First-principles data

| compound | space group | functional | wavenumber of the lowest-lying optical phonon at the Brillouin zone centre (negative if imaginary) [1/cm] |
|---|---|---|---|
| KHI₂ | R3̄m | PET-OMat-S+D3(BJ) (machine-learned potential) | 41.73 |
| Y₂SnN | P6₃/mmc | GGA-PBEsol | 58.25 |
| Mn₂B₃ | P6₃/mmc | PET-OMat-S (machine-learned potential) | 167.7 |
| Ta₅W₄ | I4/mmm | PET-OMat-S (machine-learned potential) | 91.70 |